Simulation summary

According to HSE06 hybrid DFT, Cl₃Li₂Tl (Immm, no. 71) has a calculated energy band gap of 4.72 eV.
At the r2SCAN meta-GGA level, the (010) surface of Sr2ZnPBi (P21/m) (6.7 Å film) shows a calculated energy band gap of 0.98 eV.
At the MS1 level, the (010) surface of Sr6N2OF3 (C2/m) (5.6 Å film) shows a calculated energy band gap of 0.00 eV.
According to DFT (PBEsol), a thin (100)-oriented layer of AlCu₈ (roughly 8 Å in thickness, a {110} face of the cubic parent, outermost copper substituted with silver) has a calculated energy band gap of 0.00 eV.
According to DFT (PBEsol), Hg₄ScY (P-1, no. 2) has a calculated energy band gap of 0.00 eV.
At the r2SCAN meta-GGA level, an atomically thin sheet of MoS₄V (Cm, no. 8) (1-layer-thick film) shows a calculated energy band gap of 0.00 eV.
At the DD-RSH-CAM level, orthorhombic perovskite scandium aluminate shows a calculated energy band gap of 8.55 eV.
At the HSE12s level, the (100) surface of Cu₃NiPt₂ (C2/m, no. 12) (thickness t = 11.7 Å) shows a calculated energy band gap of 0.00 eV.
At the DFT (PBEsol) level, the (001) surface of AlNaSe₂ (C2/m, no. 12) (thickness t = 11.3 Å) shows a calculated energy band gap of 2.63 eV.
At the HSE06 hybrid DFT level, Al5P2AsSb2 (Imm2) shows a calculated energy band gap of 1.32 eV.
According to TPSS, CsIO₆Sr₂ (R3, no. 146) has a calculated energy band gap of 2.81 eV.
At the r2SCAN meta-GGA level, the (100) surface of Ag₂In₃ (P4/mbm, no. 127) (thickness t = 7.5 Å) shows a calculated energy band gap of 0.00 eV.
According to r2SCAN+SOC, the (110) surface of Au₂GaY₃ (P4/mmm, no. 123) (thickness t = 5.0 Å) has a calculated energy band gap of 0.00 eV.
According to HSE06 hybrid DFT, a thin (10-11)-oriented layer of PtRh (thickness ≈ 9 Å, indexed as {533} in the underlying cubic cell) has a calculated energy band gap of 0.00 eV.
According to HSE06 hybrid DFT, the (010) surface of La3Rh4Ga2 (C2/m) (8.4 Å film) has a calculated energy band gap of 0.00 eV.
At the HSE06 hybrid DFT level, the (010) surface of ordered Ga₀.₂Al₀.₈P₀.₂As₀.₈ (Cm, no. 8) (thickness t = 4.0 Å) shows a calculated energy band gap of 2.70 eV.
According to r2SCAN+SOC, ordered Sn₂CdTe₁.₅S₁.₅ (Amm2, no. 38) has a calculated energy band gap of 0.00 eV.
At the PBEsol+DMFT level, the (010) surface of trivanadium tetrasulfide (C2/m, no. 12) (thickness t = 4.8 Å) (remark: not the ground state) shows a calculated energy band gap of 0.00 eV.
According to HSE06 hybrid DFT, GaRhV₂ (I4/mmm, no. 139) has a calculated energy band gap of 0.00 eV.
At the HSE06 hybrid DFT level, the (10-10) surface of Ga₂RuSc₆ (P-62m, no. 189) (thickness t = 19.8 Å) shows a calculated energy band gap of 0.00 eV.
At the HSE06 hybrid DFT level, CN₂Nb₂Ti (I4/mmm, no. 139) shows a calculated energy band gap of 0.00 eV.
At the HSE06 hybrid DFT level, the (001) surface of Ga₂Mg₃Pd₃ (Cmcm, no. 63) (thickness t = 19.6 Å) shows a calculated energy band gap of 0.00 eV.
At the HISS level, the (10-10) surface of ClCs₃F₂ (P-3m1, no. 164) (thickness t = 11.4 Å) shows a calculated energy band gap of 5.93 eV.
According to HSE06 hybrid DFT, SSb₂Sc₃ (P-3m1, no. 164) has a calculated energy band gap of 0.00 eV.